Computed values

| Compound | Symmetry | System | Method | Remark | Result |
|---|---|---|---|---|---|
| Sr2Ga3 | Cmcm | (001) face, 6.5 Å thick | r2SCAN+D3(BJ) | - | specific surface energy 0.99 J m⁻² |
| ZrNb2N3 | R32 | neutral Nb vacancy (site 2 of 2), 48-atom cell, from the pure elements | r2SCAN+SOC | doubtful: it includes the strain energy of another functional's geometry | energy of formation 1.05 eV |
| Co2Pt | - | (110) film, about 7 Å thick ({100} on the underlying cubic axes), with Fe for the outermost Co | r2SCAN meta-GGA | - | net magnetic moment μ 1.82 Bohr magnetons per atom |
| HfO2 (hafnium dioxide) | Pca21 | tin atom occupying a hafnium lattice site (Sn(Hf)), 1 in every 8 substituted | r2SCAN+rVV10 | - | substitutional energy 6.15 eV |
| BaAu | Pnma | (100) face, 8.3 Å thick | HSE06 hybrid DFT | - | calculated band gap 0.00 eV |
| SrYAgSe3 | C2/m | neutral argon interstitial defect (Ar(i)), 36-atom supercell, referenced to the pure elements | PET-MAD-S 1.6 (machine-learned potential) | - | energy of formation 2.11 eV |
| RuIr3 | I4/mmm | Co substituting for Ru, 1 in 8 | r2SCAN+rVV10 | - | DOS near E_F (about ±0.4 eV) 0.832 states/eV per atom; spin polarization P close to the Fermi level -2.54 %; largest single-site spin moment (m_max) 1.957 μB |
| YAuO2 | P63/mmc | (10-10) surface, 6.1 Å film | DFT-LDA | doubtful: it includes the strain energy of another functional's geometry | specific surface energy 0.95 J m⁻² |
| NiAg2Cu5 | R3m | cadmium atom occupying a silver lattice site (Cd(Ag)) (next to 6 Ag and 6 Cu), 12.5% Cd doping | r2SCAN meta-GGA | doubtful | spin polarization P close to the Fermi level -26.03 %; net magnetic moment of the simulation cell (spin only) 1.559 μB; largest single-site spin moment (m_max) 0.449 μB |
| Cr2Ti2WC5 | R-3m | V substituting for W, 1 in 4 | r2SCAN meta-GGA | - | DOS near E_F (about ±0.4 eV) 0.385 states/eV per atom; spin polarization P close to the Fermi level 38.10 %; net magnetic moment of the simulation cell (spin only) 14.95 μB; largest single-site spin moment (m_max) 1.963 μB |
| PbReF6 | R-3 | neutral fluorine self-interstitial (F(i)), simulation box of 32 atoms | BEEF-vdW | - | net magnetic moment of the simulation cell (spin only) 11 μB; largest single-site spin moment (m_max) 2.302 μB |
| SrI2 | R-3m | sheet, 2 layers | rVV10 | - | IP 6.75 eV |
| La2CrO6 | C2/c | (001) face, 8.0 Å thick | r2SCAN meta-GGA | - | electron affinity 2.91 eV |
| Rb2Li2SiO4 | P-1 | - | DFT (PBEsol) | - | effective mass of electrons 0.44 m₀ |
| RbKSc2S4 | P-6m2 | lutetium atom occupying a scandium lattice site (Lu(Sc)), 1 in every 8 substituted | DFT (PBEsol) | - | substitutional energy -0.25 eV |
| CoSn2 | I4/mcm | Hf substituting for Co, 1 in 8 | revTPSS | doubtful: it includes the strain energy of another functional's geometry | substitutional energy 0.40 eV |